When Rb4PbO3 in Pbca is calculated with DFT (r2SCAN), the electron density-of-states effective mass is 1.6 m₀, the CB effective density of states at 300 K is 4.9e+19 cm^-3, the splitting between the lowest and second-lowest conduction bands is 0.00 eV, the effective mass of holes is 4.5 m₀, the m*_DOS,h is 3.8 m₀ and the Nv at 300 K is 1.9e+20 cm^-3.
When rhombohedral silver fulminate (AgCNO) is calculated with DFT (r2SCAN), the enthalpy of formation is 0.36 eV/atom.
When rhombohedral MgAu3Zn3 in R-3, no. 148 is calculated with DFT (r2SCAN), the real part of the relative permittivity at 633 nm is -14 and the ε″(633 nm) is 27.
We ran DFT (r2SCAN) on hexagonal SrAu2Sn in P63/mmc, no. 194 and found that its elastic shear modulus is 21.3 GPa, its modulus of elasticity is 56.3 GPa, its Poisson's ratio σ is 0.32, its density is 9.88 g/cm³, its K is 46.8 GPa and its A^U is 0.64.
We ran r²SCAN+U+rVV10 on triclinic CuFeI2Br2 in P1, no. 1 and found that its calculated Eg^dir is 0.95 eV and its calculated E_gap with SO coupling is 0.84 eV.
When monoclinic Ba2YS3 in C2/m, no. 12 is calculated with r²SCAN+rVV10, the first-neighbor distance r(Y–S) is 2.82 Å and the first-neighbor distance r(Ba–S) is 3.04 Å.
We ran r²SCAN+rVV10 on monoclinic C10H8Br2HgN2S2 in C2/c, no. 15 and found that its dE_g/dP is -187 meV/GPa, its calculated derivative of the band gap with respect to ln V is 1.97 eV, its calculated dE_g^dir/d ln V is 2.36 eV and its K is 10.6 GPa.
We ran DFT (r2SCAN) on tetragonal Mg4RhZn in I4/mcm, no. 140 and found that its enthalpy of formation is -0.24 eV/atom.